First-principles data

With r²SCAN+rVV10, we obtain for BaCaMgSbAs (space group Cmc21) (at 600 K) a lattice thermal conductivity along the a axis within a single 100 nm grain of 1.0 W/mK, an intragrain lattice thermal conductivity along b for a grain size of 100 nm of 0.65 W/mK and a κL along c in a single 100 nm grain of 0.95 W/mK.
With r²SCAN, we obtain for NaCe3GeS7 (space group P63) (T/K = 600) a lattice thermal conductivity along the a axis within a single 100 nm grain of 0.79 W/mK, an intragrain lattice thermal conductivity along b for a grain size of 100 nm of 0.79 W/mK and a κL along c in a single 100 nm grain of 1.1 W/mK.
Calculations on Ag5MgSbO6 (space group P-31c) (at 600 K) with r²SCAN yield a lattice thermal conductivity along the a axis within a single 100 nm grain of 0.98 W/mK, an intragrain lattice thermal conductivity along b for a grain size of 100 nm of 0.98 W/mK and a κL along c in a single 100 nm grain of 1.7 W/mK.
Calculations on Hg3(BO3)2 (space group R-3c) (T/K = 300) with r²SCAN+rVV10 yield a lattice thermal conductivity along the a axis within a single 100 nm grain of 2.0 W/mK, an intragrain lattice thermal conductivity along b for a grain size of 100 nm of 2.0 W/mK and a κL along c in a single 100 nm grain of 1.1 W/mK.
With r²SCAN, we obtain for akimotoite (MgSiO3) (T/K = 300) a lattice thermal conductivity along the a axis within a single 100 nm grain of 18 W/mK, an intragrain lattice thermal conductivity along b for a grain size of 100 nm of 18 W/mK and a κL along c in a single 100 nm grain of 12 W/mK.
With r²SCAN, we obtain for Ca2P2Se6 (space group P21/c) (at 300 K) a lattice thermal conductivity along the a axis within a single 100 nm grain of 0.76 W/mK, an intragrain lattice thermal conductivity along b for a grain size of 100 nm of 0.81 W/mK and a κL along c in a single 100 nm grain of 0.74 W/mK.
With r²SCAN, we obtain for Mg2CdZnS4 (space group I-42m) (T/K = 300) a lattice thermal conductivity along the a axis within a single 100 nm grain of 5.4 W/mK, an intragrain lattice thermal conductivity along b for a grain size of 100 nm of 5.4 W/mK and a κL along c in a single 100 nm grain of 3.0 W/mK.
Calculations on SrCrAsO6 (space group P312) (T/K = 300) with r²SCAN+U yield a lattice thermal conductivity along the a axis within a single 100 nm grain of 4.2 W/mK, an intragrain lattice thermal conductivity along b for a grain size of 100 nm of 4.2 W/mK and a κL along c in a single 100 nm grain of 2.2 W/mK.
Calculations on SnVO4 (space group Cmmm) (at 300 K) with r²SCAN+U yield a lattice thermal conductivity along the a axis within a single 100 nm grain of 14 W/mK, an intragrain lattice thermal conductivity along b for a grain size of 100 nm of 9.6 W/mK and a κL along c in a single 100 nm grain of 19 W/mK.
With r²SCAN, we obtain for LaP5 (space group P21/m) (T/K = 300) a lattice thermal conductivity along the a axis within a single 100 nm grain of 2.0 W/mK, an intragrain lattice thermal conductivity along b for a grain size of 100 nm of 2.7 W/mK and a κL along c in a single 100 nm grain of 1.2 W/mK.
With r²SCAN, we obtain for Zr2Ni2GaBi (space group I-42d) (T/K = 600) a lattice thermal conductivity along the a axis within a single 100 nm grain of 3.2 W/mK, an intragrain lattice thermal conductivity along b for a grain size of 100 nm of 3.2 W/mK and a κL along c in a single 100 nm grain of 2.6 W/mK.
With r²SCAN+rVV10, we obtain for K2ThSeS2 (space group C2/m) (T/K = 600) a lattice thermal conductivity along the a axis within a single 100 nm grain of 0.89 W/mK, an intragrain lattice thermal conductivity along b for a grain size of 100 nm of 0.80 W/mK and a κL along c in a single 100 nm grain of 0.57 W/mK.